Simulation summary

r²SCAN+U gives Ca2CoRuO5 (Cc) a density of 4.67 g cm⁻³, an E_compound − E_competing phases of 49 meV per atom and an electronic density of states at the Fermi level N(E_F) of 0.08 per eV per atom.
HSE06 gives NaMnF5 (Immm) a maximum atomic magnetic moment μ_max of 2.45 μ_B, a spontaneous magnetization of 0.00 T and a FM stabilisation energy against the most favourable competing order of -9 meV per magnetic atom.
r2SCAN predicts that MoReRuB (Amm2) has a V/N of 12.3 A^3/atom.
r²SCAN+U+rVV10 predicts that LiFeRuI6 (P312) has a net magnetization of 0.00 Bohr magnetons per atom.
r2SCAN gives FeRhF6 (R-3) a net magnetization of 0.62 Bohr magnetons per atom.
r2SCAN gives Cs3SbF6 (R3) a density of 4.47 g cm⁻³, an E_compound − E_competing phases of 48 meV per atom and an energy of cohesion of 3.76 eV per atom.
HSE06+D3 gives GaOCl (Pca21) a theoretical band-gap energy of 4.37 eV.
PBE gives SmBi2O4I (P4/mmm) (remark: 4f levels left out) a theoretical min. direct gap of 1.69 eV.
r²SCAN+rVV10 predicts that CaMn7O12 (Im-3) has a heat of formation of -2.30 eV per atom.
r²SCAN+rVV10 predicts that K2Ti3O7 (P21/m) has a shear modulus of 42 GPa and a Young's modulus (Y) of 110 GPa.
HSEsol predicts that Al2BAs3 (Cmc21) has a heat of formation of -0.34 eV per atom.
r2SCAN gives LiCaBe2Si2 (P-3m1) a V/N of 15.4 A^3/atom.
r2SCAN gives CaU4O13 (P-1) a shear modulus of 39 GPa and a Young's modulus (Y) of 97 GPa.
r2SCAN predicts that TaNbCo2B4 (Pmc21) has a heat of formation of -0.61 eV per atom.
r2SCAN gives Fe2Ga2TiN5 (P1) a V/N of 11.6 A^3/atom.
PBEsol predicts that Ra2BaUO6 (P1) has a density of 7.45 g cm⁻³.
PBE predicts that Ta5PtB4 (Pmmn) has a density of 15.19 g cm⁻³, an E_compound − E_competing phases of 26 meV per atom, an energy of cohesion of 7.88 eV per atom and an electronic density of states at the Fermi level N(E_F) of 0.27 per eV per atom.
PBE gives LiSi2BO6 (C2) a density of 2.53 g cm⁻³, an E_compound − E_competing phases of 37 meV per atom and an energy of cohesion of 6.17 eV per atom.
r²SCAN+rVV10 predicts that Cu2MnSiS4 (Pmn21) has a heat of formation of -0.71 eV per atom.
r2SCAN gives NaLi2Bi (Fm-3m) a V/N of 21.1 A^3/atom.
HSEsol predicts that Sr2PdN2 (Cmc21) has a heat of formation of -0.41 eV per atom.
r2SCAN predicts that FeCo9Ge20 (R-3m) has a density of 7.64 g cm⁻³, an E_compound − E_competing phases of 89 meV per atom, an energy of cohesion of 4.15 eV per atom and an electronic density of states at the Fermi level N(E_F) of 0.40 per eV per atom.
r2SCAN predicts that LiBa5Nb4O15 (R-3m) has a density of 6.23 g cm⁻³, an E_compound − E_competing phases of 2 meV per atom, an energy of cohesion of 6.34 eV per atom and an electronic density of states at the Fermi level N(E_F) of 0.11 per eV per atom.
r²SCAN+U predicts that YMn2O4 (P2/m) has a theoretical band-gap energy of 0.55 eV.
PBE predicts that ScNi2Ga (Pnma) has a bulk modulus of 120 GPa.
derived from G0W0@HSE06 gives Rb2Sn2O3 (R-3m) (start: HSE06) a one-shot GW bandgap correction ΔE_g on top of HSE06 of 0.98 eV.
r²SCANh gives 2H-BaCoO3 an energy gap at the r²SCANh level of 1.77 eV and an E_g,dir − E_g (r2SCANh) of 0.17 eV.
PBE predicts that beta-Tl3VO4 has a heat of formation of -1.55 eV per atom.
r2SCAN gives Li3La2N3 (R-3m) a V/N of 13.2 A^3/atom.
vdW-DF-cx predicts that zinc-blende CuBr has a heat of formation of -0.20 eV per atom. When CuBr (F-43m) is measured, the formation enthalpy is -25 kcal/mol (298 K).
r²SCAN+rVV10 predicts that CsTlPb2F6 (R3) has a V/N of 20.4 A^3/atom.
PBE gives HfSe2 (P63mc) a V/N of 29.6 A^3/atom.